Simulation summary

## CaAl2O4 in P21/m, Si on Al's site, site 2e at 0.84 0.25 0.89, in the growth that favours it most
r2SCAN with HSE06 band edges results
remark: further charges may be stable
defect formation enthalpy with the Fermi energy at midgap: 0.61 eV

## MgCd3O4 in Pmmm, Cl on O's site, site 2s at 0.5 0 0.22, in the growth that favours it most
r2SCAN with HSE06 band edges results
remark: further charges may be stable
defect formation enthalpy with the Fermi energy at midgap: 0.30 eV